## Ba3Pt7Ga2 (C2/m), (100) surface, 13.8 Å film
DFT-r2SCAN results
average nearest-neighbour interatomic distance: 2.724 angstrom
extent of the slab's atomic coordinates along the surface normal: 12.63 angstrom
minimum nearest-neighbour distance: 2.496 angstrom

## monoclinic In2B5N7 (Cm), cadmium-on-indium substitution (site 2 of 2), x_Cd = 16.7%
AM05 results
remark: doubtful
total spin magnetic moment of the cell: 0.000 μB
maximum local spin moment: 0.000 μB

## rhombohedral Hf2CSn(11-20) surface (R3m), film thickness 8.2 Å
HSEsol results
remark: doubtful: it includes the strain energy of another functional's geometry
γ_surf: 2.35 J/m²

## InAl2Sb3 (Pm)
CAM-B3LYP results
computed largest energy gap near the Fermi level: 3.912 eV
computed energy separation between the highest filled and lowest empty states: 3.912 eV

## tetragonal ScFeSi (P4/nmm), copper-on-iron substitution, substituted fraction x = 1/8
DFT-r2SCAN results
substitutional energy: -0.03 eV

## orthorhombic ordered NiGe0.25Si0.75 (Pmn2_1)
DFT (LDA) results
average DOS within approximately ±0.4 eV of the Fermi level: 0.299 states/eV per atom

## monoclinic ordered Zr0.5Ti0.5Se2 (C2/m), neutral selenium-site vacancy (next to 2 Ti and 1 Zr), 36-atom cell, μi = μi(pure element)
PET-MAD-S 1.6 (machine-learned potential) results
remark: doubtful: it includes the strain energy of another functional's geometry
ΔEf: 1.71 eV

## tetragonal TiNiSi2(100) surface (P4/nmm), film thickness 10.7 Å
DFT (LDA) results
average DOS within approximately ±0.2 eV of the Fermi level: 0.740 states/eV per atom